DFT results

We ran r2SCAN+U, by a search for non-collinear orders on tetragonal zinc tungsten oxide (Zn2WO4) (space group P4_122, No. 91) and found that its net magnetic moment (non-collinear calculation) is 0.00 μB per formula unit. We ran LDA, by a search for non-collinear orders on TbCr3Te3 (space group P-3m1) (remark: 4f moments left out) and found that its net magnetic moment (non-collinear calculation) is 0.00 μB per formula unit.